DFT results

With isotropic Eliashberg theory in r2SCAN, we obtain for Ga2Al3 (R-3m, #166) (spin-orbit: if heavy) an isotropic Eliashberg T_c of 2.7 K.
With isotropic Eliashberg theory in r2SCAN, we obtain for DyPd2Sn (Fm-3m, #225) an isotropic Eliashberg T_c of 5.7 K.
With Eliashberg theory (on r2SCAN's linear response, with PBEsol's spin-orbit correction), we obtain for Zr4Ti4Re (R3) (spin-orbit: if heavy) an isotropic Eliashberg T_c of 7.0 K, an anisotropic Migdal–Eliashberg critical temperature T_c (r²SCAN, SOC-corrected where applicable) of 6.9 K, an electron-phonon coupling constant λ of 0.88, an ω_log (r2SCAN, with any SOC correction) of 13.7 meV, a Sommerfeld constant from r2SCAN with any spin-orbit coupling correction included of 41.52 mJ/(mol K²) and a clean-limit London penetration depth (r2SCAN, with any spin-orbit correction) of 109 nm.
Calculations on Sr4CdSi7 (C2) with isotropic Eliashberg theory in r2SCAN yield an isotropic Eliashberg T_c of 0.7 K.
Calculations on niobium(IV) carbide (NbC) (P63/mmc, #194) with isotropic Eliashberg theory in r2SCAN yield an isotropic Eliashberg T_c of 11.7 K. As measured, NbC (Fm-3m) has a superconducting temperature of 10.3 K.
With isotropic Eliashberg theory in r2SCAN, we obtain for Sr3LaSi8 (P-4m2) (spin-orbit: if heavy) an isotropic Eliashberg T_c of 0.5 K.
With isotropic Eliashberg theory in r2SCAN, we obtain for Ti2MoZn (P4/mmm, #123) (spin-orbit: if heavy) an isotropic Eliashberg T_c of 3.1 K.
Calculations on Ti3TaN4 (Pm-3m, #221) (spin-orbit: if heavy) with Eliashberg theory (on r2SCAN's linear response, with PBEsol's spin-orbit correction) yield an isotropic Eliashberg T_c of 20.8 K, an anisotropic Migdal–Eliashberg critical temperature T_c (r²SCAN, SOC-corrected where applicable) of 21.1 K, an electron-phonon coupling constant λ of 1.15, an ω_log (r2SCAN, with any SOC correction) of 24.4 meV, a Sommerfeld constant from r2SCAN with any spin-orbit coupling correction included of 17.08 mJ/(mol K²) and a clean-limit London penetration depth (r2SCAN, with any spin-orbit correction) of 34 nm.
Calculations on In2GaS4 (Fd-3m, #227) (spin-orbit: if heavy) with isotropic Eliashberg theory in r2SCAN yield an isotropic Eliashberg T_c of 4.5 K.
With isotropic Eliashberg theory in r2SCAN, we obtain for Pr6OsTe2 (P-62m) an isotropic Eliashberg T_c of 2.0 K.
With isotropic Eliashberg theory in r2SCAN, we obtain for Pd5Al3 (Pbam, #55) an isotropic Eliashberg T_c of 0.0 K.
Calculations on Zr6NbN8 (Cm, #8) with isotropic Eliashberg theory in r2SCAN yield an isotropic Eliashberg T_c of 4.3 K.
Calculations on InGeTe2 (R-3m, #166) with isotropic Eliashberg theory in PBEsol yield an isotropic Eliashberg T_c of 4.5 K.
Calculations on LaCuSi2 (Cmcm) with isotropic Eliashberg theory in r2SCAN yield an isotropic Eliashberg T_c of 0.2 K.
With isotropic Eliashberg theory in r2SCAN, we obtain for Nb4MoGaAl2 (Fmmm) an isotropic Eliashberg T_c of 4.3 K.
With isotropic Eliashberg theory in r2SCAN, we obtain for Zr2NbSe (P4/nmm, #129) (spin-orbit: if heavy) an isotropic Eliashberg T_c of 5.0 K.